Computed values

LDA run on HfTa3Si4 [Pmm2] finished: near-Fermi-level density of states (DOS, window half-width ≈ 0.2 eV) = 0.416 states/eV per atom